First-principles data

- I2* → 2 I* on Al/Ir-terminated IrAl(110): optB88-vdW//rev-vdW-DF2 (remark: the same calculation in rev-vdW-DF2 missed its lab check; no saddle, as the path falls straight to the products; a reactant or product has no intact minimum) energy of the proposed path's top relative to the gas-phase reactant -1.16 eV
- CH₃CNCH₂ on the Ni/Si-terminated (111) surface of NiSi: rev-vdW-DF2 shortest bond from adsorbate C to surface Si 1.95 Å, shortest bond from adsorbate N to surface Si 1.77 Å, shortest bond from adsorbate C to surface Ni 2.01 Å, C-H bond length within the adsorbate 1.10 Å, longest C-N bond length within the adsorbate 1.46 Å, C-C bond length within the adsorbate 1.52 Å
- Ru(0001)-p(2×2)-O (θ = 1/4, hcp sites), F atom (bonded to B; one of 2 alike) of intact adsorbed BF3, areal coverage of 0.99 per square nanometer: r²SCAN+rVV10 bond length F-B 1.35 Å, height above the adsorbate-free surface's top heavy atom 2.1 Å
- freestanding (100)-oriented film of GeO₂ in the α-PbO₂ structure (Pbcn, 6 cation layers thick), Miller indices referred to a 4.3 × 5.3 × 4.8 Å cell, clean surface: one-shot HSE06 on r²SCAN+rVV10 orbitals and geometries (remark: not checked against measurements; the k-mesh can miss a band edge) ionisation energy (mean of both faces) 9.64 eV, electron affinity (mean of both faces) 6.05 eV, calculated band gap (counting any surface states) 3.59 eV
- gas-phase reaction SiF3(NiPr2) → SiF3 + NiPr2: r²SCAN-D4//PBE0-D3(BJ) (remark: not checked against measurements) bond dissociation enthalpy at 298 K 403.1 kJ/mol
- α-titanium, substitutional Pt impurity: RPBE (remark: the same calculation in PBEsol missed its lab check) lowest principal value of the elastic dipole (positive if it expands the crystal) -3.2 eV, middle principal value of the elastic dipole (positive if it expands the crystal) -3.2 eV, highest principal value of the elastic dipole (positive if it expands the crystal) -2.9 eV
- amorphous Si₃N₄ (NH₂: 4.3 nm⁻², NH: 4.3 nm⁻²), Zr atom (bonded to 4 Cl, and to 2 N of the surface) of intact adsorbed ZrCl4, areal coverage of 0.86 per square nanometer: r²SCAN+rVV10 (remark: one small patch, and a learned potential made the glass; the surface is metastable, as it has a lower form) shortest bond length Zr-Cl 2.36 Å, longest bond length Zr-Cl 2.47 Å, shortest bond length Zr-N (to the surface) 2.34 Å, longest bond length Zr-N (to the surface) 2.39 Å, height above the adsorbate-free surface's top heavy atom 0.8 Å
- anatase TiO₂ (001) (bulk I41/amd, free-standing slab, 4 cation layers), unpassivated: r²SCAN+rVV10 (remark: not checked against measurements; the k-mesh can miss a band edge) ionisation energy (mean of both faces) 6.81 eV, electron affinity (mean of both faces) 4.42 eV, calculated band gap (counting any surface states) 2.39 eV